Simulation summary

Crystal; Space group; System; Theory; Result
orthorhombic RhScSi; Pnma; -; v2-sregTM; DOS within ~0.4 eV of EF 0.470 states/eV per atom
monoclinic AlGa2N3Zr6; C2/m; -; AM05; DOS within ~0.4 eV of EF 0.381 states/eV per atom
tetragonal Ga2Ni12TaW; I4/mmm; -; SG4; DOS within ~0.4 eV of EF 0.560 states/eV per atom
tetragonal Cr3NNi; P-4m2; -; OFR2; DOS within ~0.4 eV of EF 1.195 states/eV per atom
WMoRuCo5; C2; -; DFT-PBEsol; "DOS within ~0.4 eV of EF 0.898 states/eV per atom; energy relative to the Amm2 ordering -0.209 meV/atom"
trigonal Nb10Pb7; P-31m; -; r2SCAN+SOC; DOS within ~0.4 eV of EF 0.595 states/eV per atom
orthorhombic Fe3Hf4Pt; Pmmm; nonmagnetic calculation; DFT-r2SCAN; "DOS within ~0.4 eV of EF 0.839 states/eV per atom; total energy with respect to the ferromagnetically initialised solution 229.7 meV per Fe atom"
orthorhombic GeLa2Lu2OSi; Cmcm; -; HISS; DOS within ~0.4 eV of EF 0.581 states/eV per atom
tetragonal Al3Co2Fe; I4/mmm; I4/mmm site ordering, fraction of unlike pairs = 67%; DFT (LDA); "DOS within ~0.4 eV of EF 0.686 states/eV per atom; modulus of rigidity (Hill average) 137.5 GPa; Hill-averaged Young's modulus 338.2 GPa; highest Γ-point phonon frequency of the simulation cell 410.9 cm^-1; energy relative to the P4/mmm ordering -6.925 meV/atom; Poisson's ratio (Hill) 0.230"
orthorhombic CeIn2; Cmmm; -; DFT-HSE06; "DOS within ~0.4 eV of EF 0.427 states/eV per atom; largest local magnetic moment (spin contribution) 1.036 μB"
trigonal Co2IrLu3; P-3m1; in the Sc3IrCo2 lattice; DFT-r2SCAN; "DOS within ~0.4 eV of EF 0.334 states/eV per atom; spin polarization P close to the Fermi level 11.83 %; largest local magnetic moment (spin contribution) 0.984 μB"
tetragonal CoFe6Mn3Ni6; I4mm; -; DFT-PBEsol; "DOS within ~0.4 eV of EF 1.249 states/eV per atom; spin polarization P close to the Fermi level 8.41 %; largest local magnetic moment (spin contribution) 2.929 μB"